| crystal | symmetry | case | functional | result |
|---|---|---|---|---|
| monoclinic Sc$_4$YN$_5$ | C2/m, No. 12 | under biaxial strain of +2% in the (001) plane, other dimensions fixed | PET-OMat-S (machine-learned potential) | E$_{strained}$ − E$_{unstrained}$ 12.92 meV per atom; mean biaxial stress (tension positive) 8.116 GPa |
| tetragonal VLaNaO$_4$ | I4mm, No. 107 | +5.4% [001]/[100] shear strain | SevenNet-l3i5 (machine-learned potential) | E$_{strained}$ − E$_{unstrained}$ 5.590 meV per atom; shear stress 2.531 GPa |
| In3GaSe4 | P3m1 | +1% biaxial strain in the (0001) plane | PBE+D3(BJ) | E$_{strained}$ − E$_{unstrained}$ 1.324 meV per atom; mean biaxial stress (tension positive) 0.775 GPa |
| Fe9PtPdNi | Amm2 | -4.5% biaxial strain in the (100) plane, other dimensions held | EAM (force field) | E$_{strained}$ − E$_{unstrained}$ 47.58 meV per atom; mean biaxial stress (tension positive) -15.55 GPa |
| PbSiP2 | P3m1 | +0.8% biaxial strain in the (0001) plane | SevenNet-l3i5+D3(BJ) (machine-learned potential) | E$_{strained}$ − E$_{unstrained}$ 0.712 meV per atom; mean biaxial stress (tension positive) 0.573 GPa |
| rhombohedral ordered Si$_{0.75}$Ge$_{0.25}$O$_2$ | R-3, No. 148 | under biaxial strain of +3% in the (0001) plane, other dimensions fixed | CHGNet 0.3.0 (machine-learned potential) | E$_{strained}$ − E$_{unstrained}$ 24.25 meV per atom; mean biaxial stress (tension positive) 14.26 GPa |
| Au2BiScO4 | P-3m1 | +1.5% biaxial strain in the (0001) plane | r²SCAN | E$_{strained}$ − E$_{unstrained}$ 2.554 meV per atom; mean biaxial stress (tension positive) 1.914 GPa |
| pyrite platinum diphosphide | - | (001) plane strained biaxially by +3% | GGA-PBEsol | E$_{strained}$ − E$_{unstrained}$ 38.13 meV per atom; mean biaxial stress (tension positive) 12.47 GPa |